DFT results

Q: What does HSE give for CdGe₂I₆ [C2/m]?
A: The calculated band gap is 2.74 eV.

Q: What does r2SCANh give for BaHOI [P63mc] (at 1.5 GPa)?
A: The calculated band gap is 5.15 eV.

Q: What does BEEF-vdW give for Cd₂Mg₂STe₃ [Cm] ((001) biaxial strain, ε = -1.2%)?
A: The calculated band gap is 1.15 eV.

Task: estimate the HSE12s+SOC result for CNNb₂Ta₂ [P3m1] (ε_biax = +2% in the (112̄0) plane, all other strains zero).
Answer: calculated band gap 0.00 eV